Simulation summary

monoclinic zirconium oxide in #14, substitutional Ti on the Zr site (Ti_{Zr}), charge -1, spin 1/2, about C1 symmetry, nucleus: Ti with 7 O at 2.03 to 2.34 Å, part of the defect and with the most spin by DFT-HSE06 (remark: transition-metal guests' couplings missed their lab check; much of the isotropic part may be the PAW potential's error; the orbital term is left out, and may be large) -> ⁴⁷Ti principal hyperfine coupling constant (smallest in magnitude) 14.1 MHz, principal value of A(⁴⁷Ti) with the second-largest magnitude 39.3 MHz, largest-magnitude principal value of the ⁴⁷Ti hyperfine tensor 76.5 MHz, core correction A1c to the isotropic ⁴⁷Ti HFCC 61.5 MHz
hafnon (hafnium orthosilicate), substitutional Ti on the Hf site adjacent to an O vacancy defect (Ti_{Hf}–Vac_{O}), charge +1, spin 1/2, about Cs symmetry, nucleus: Ti with 7 O at 2.02 to 2.50 Å, part of the defect and with the most spin by DFT-HSE06 (remark: transition-metal guests' couplings missed their lab check; much of the isotropic part may be the PAW potential's error; the orbital term is left out, and may be large) -> ⁴⁷Ti principal hyperfine coupling constant (smallest in magnitude) 18.1 MHz, principal value of A(⁴⁷Ti) with the second-largest magnitude 41.2 MHz, largest-magnitude principal value of the ⁴⁷Ti hyperfine tensor 80.2 MHz, core correction A1c to the isotropic ⁴⁷Ti HFCC 62.0 MHz